Simulation summary

4H-Ge (P63/mmc), Li substituting for Ge (site 2 of 2), 1.39% Li
functional: rev-vdW-DF2
theoretical gap between filled and empty levels: 0.000 eV

Cd3SSe2 (No. 156), P on the Se site (site 2 of 4), 25% P
functional: PBEsol+D3
theoretical gap between filled and empty levels: 0.000 eV

tetragonal SiS2 (I-42d), Re substituting for Si, 1 in 8
functional: HSE06
theoretical gap between filled and empty levels: 1.651 eV
net spin moment of the cell: 1 μB
largest spin moment on one atom: 0.485 μB

In4Al3As2Sb5 (No. 8), Pb on the In site (site 3 of 4), 1 in 12
functional: HSEsol
theoretical gap between filled and empty levels: 0.000 eV